Compound; Space group; Method; Volume per atom [Å³/atom]
Ca3 O12 Ti4 U1; Pm, monoclinic; r²SCAN+U; 11.4
Co1 Pt4 V5; P4/mmm, tetragonal; DFT-r2SCAN; 13.8